ordered CuGa0.5Al0.5Se2 (I-4) | WC | E_f: -0.50 eV/atom
V4SiSnC2 (P-6m2) | HSE | E_f: -0.53 eV/atom
ordered BaS0.75Te0.25 (Pmmm) | DFT-LDA | E_f: -2.10 eV/atom
CaRuZn2 (P4/mmm) | optB88-vdW | E_f: -0.13 eV/atom
ordered Mg0.4Zn0.6Se0.6S0.4 (Cm) | r²SCAN | E_f: -1.14 eV/atom
ordered CdS0.25Te0.75 (R3m) | HSE | E_f: -0.61 eV/atom
Y2Zr2Zn3Cd (I4mm) | r²SCAN | E_f: -0.29 eV/atom
HfMn4Zn (F-43m) | LAK (remark: doubtful: it includes the strain energy of another functional's geometry) | E_f: 0.62 eV/atom
LuVN2 (P63/mmc) | r²SCAN | E_f: -1.51 eV/atom
ordered Mg0.5Zn0.5Se0.75Te0.25 (Cm) | r2SCAN+rVV10 | E_f: -1.04 eV/atom
TaTiB4 (Pmma), 2:2 superlattice | AM05+SOC (remark: doubtful: it includes the strain energy of another functional's geometry) | E_f: -0.96 eV/atom
AgMg2GaSe4 (I-42m) | vdW-DF-cx (remark: doubtful: it includes the strain energy of another functional's geometry) | E_f: -0.83 eV/atom
V3C2 (R-3c) | r²SCAN | E_f: -0.61 eV/atom
Au2In (I4/mcm) | HSE (remark: doubtful: it includes the strain energy of another functional's geometry) | E_f: -0.13 eV/atom
Y3CuGa2Al3 (P-62m) | GGA-PBEsol | E_f: -0.64 eV/atom
LaCu2GeSi (I4mm) | WC | E_f: -0.61 eV/atom
V2RhGa (P4/mmm) | r²SCAN | E_f: -0.39 eV/atom
Pb5S3Te2 (I-4m2) | MACE-MPA-0 (machine-learned potential) | E_f: -0.31 eV/atom
HfCu2 (P6/mmm) | GGA-PBEsol | E_f: -0.16 eV/atom
Sc4As3Se (Pm-3m) | r2SCAN+SOC | E_f: -1.72 eV/atom
LiBa2AgSb2 (P-6m2) | DFT-LDA | E_f: -0.89 eV/atom
LaAuO2 (P63/mmc) | GGA-PBEsol | E_f: -2.19 eV/atom
CuSnAs2 (I-42d) | SevenNet-0 (machine-learned potential) | E_f: 0.00 eV/atom
BaNi3 (R-3m) | r²SCAN | E_f: 0.02 eV/atom
SrAs2SeS3 (P1) | r²SCAN | E_f: -0.79 eV/atom
RbK4AuP2 (R-3m) | SCAN+rVV10 | E_f: -0.51 eV/atom
TiRu6P4 (P-6m2) | GGA-PBEsol | E_f: -0.68 eV/atom
Zr4PtZn (Cmmm) | PET-OMAD-S (machine-learned potential) | E_f: -0.45 eV/atom
MgCd6SeTe6 (R3m) | GGA-PBEsol | E_f: -0.48 eV/atom
MoGeSi (I4mm) | GGA-PBEsol | E_f: -0.40 eV/atom
MnFe3 (Pm-3m) | RPA@r2SCAN (remark: doubtful) | E_f: 0.20 eV/atom
Ga3BN3P (P3m1) | r²SCAN | E_f: -0.58 eV/atom